formula  space group  system  method  remark  result
CoPd₄  #12  -  PBEsol  doubtful: it relaxed to a cell whose proportions differ from the given one's by over 8%  DOS within ~0.4 eV of E_F 1.326 states/eV per atom; DOS spin polarization near E_F -30.04 %; largest on-site spin moment 2.042 Bohr magnetons
TiRh₂Sn  #139  neutral missing Sn atom, calculated in a cell of 32 atoms  r²SCAN+SOC  doubtful: the average over energy may be far from the value at the Fermi level itself, and can even change the other way  DOS within ~0.4 eV of E_F 0.412 states/eV per atom
hexagonal WSi2  P6222  Gd substituting for W, 1 in 9  PBEsol  doubtful  total magnetic moment per cell 7.067 Bohr magnetons; largest on-site spin moment 6.841 Bohr magnetons
V₄NiGa (100)  #65  5.9 Å thick layer  HSE06  -  calculated energy gap 0.00 eV
TaTi₂O₆ (112̄0)  #162  9.9 Å thick layer  HSE06  -  net magnetic moment μ 0.11 μB per atom
SnP₂O₆F₂  #147  -  r²SCAN+D3(BJ)  -  volume 13.1 Å^3/atom
Ni₃Zn₄  #176  Al substitutional on Zn (next to 9 Ni and 3 Zn), 1/16 substitution  HSE06  -  substitution energy -1.06 eV
Ir₃Cu₄Al₃ (100)  #10  22.5 Å thick layer  r2SCAN  doubtful: the cells may differ in a second way, such as a distortion that only some of them made, so their differences needn't come from the stated change  DOS within ~0.2 eV of E_F 0.428 states/eV per atom